OFR2 run on AuNCO (space group R-3) (remark: doubtful) finished: orientationally averaged effective hole mass (harmonic average) = 3.974 mₑ
r2SCAN run on Pb₄Se₂Sn₃Te₅ (space group #160), (0001) in-plane biaxial strain of -1.5% finished: a-axis length = 4.429 Å, c-axis lattice parameter = 78.94 Å, mass density = 7.357 g/cm3, average nearest-neighbor distance = 3.085 Å, minimum first-shell distance around Sn = 2.950 Å, longest Sn bond length in the first coordination shell = 3.272 Å
HSE06 run on CdCoO₂ (space group #123) (remark: doubtful: it includes the strain energy of another functional's geometry) finished: formation energy from the elements = -1.13 eV/atom
GW (G0W0@PBEsol) run on Hf₂LiO₆Sc (space group #146), cell parameters taken from LiScPb₂O₆ finished: calculated energy band gap = 6.73 eV